compound  symmetry  case  method  result
TiTa2Nb2N5  #160  -  PBE  density of states within about 0.2 eV of the Fermi energy 0.461 states/eV per atom
rock-salt HfC  Fm-3m  -  RPBE  density of states within about 0.2 eV of the Fermi energy 0.139 states/eV per atom
cubic BaMoO3  -  biaxially strained by +3% in the (110) plane  PBE  density of states within about 0.2 eV of the Fermi energy 0.426 states/eV per atom; strain energy 20.63 meV atom⁻¹; average in-plane stress (σ_xx + σ_yy)/2 (tensile > 0) 8.046 GPa
NbMoSe4  #187  -  rVV10  density of states within about 0.2 eV of the Fermi energy 0.491 states/eV per atom